Simulation summary

Crystal  System  Functional  Remark  O-vacancy filling reaction energy vs. ½N₂ (q_empty = 0, q_filled = -1, E_F at CBM, favorable below zero) [eV]  O-vacancy filling reaction energy vs. ½N₂ (q_empty = +2, q_filled = -1, E_F at CBM, favorable below zero) [eV]
nitrogen substituting for oxygen in amorphous InGaZnO₄ with a low density of 4.75 g/cm³  O site, original bond lengths Ga–O 1.88 Å, Zn–O 2.01 Å, In–O 2.26 and 2.45 Å  HSE06 hybrid DFT  a learned potential made the glass; not checked against measurements, and a related check on crystals missed; one site in one model  -0.64  -0.78